PBEsol+D3(BJ) predicts that the neutral point defect V_As (site 3 of 5) in AlIn₄As₅ (Cm, monoclinic) (30-atom supercell, referenced to the pure elements) (remark: doubtful: it includes the strain energy of another functional's geometry) has a formation enthalpy of 2.5 eV.